Computed values

compound	case	functional	remark	Ta 4f7/2 binding energy (referenced to the vacuum level of the adsorbate-free surface, calibrated to one measured line) [eV]
ZrO2(-111) (monoclinic, hydroxylated, bridging OH at 4.5 nm⁻²)	Ta atom (in C12H29N3Ta; bonded to 3 N, and to 2 O of the surface) of the adsorbed product of the step O-H* + Ta(NtBu)(NEt2)3 → O-Ta(NtBu)(NEt2)2* + HNEt2, adsorption density 0.75 nm⁻²	PBEsol ΔSCF on r2SCAN+rVV10 geometries	its lab check passed, but had no case like this; its calibration, in a metal, may not carry over; the product may have lower forms; less sure for a transition metal in a compound	28.87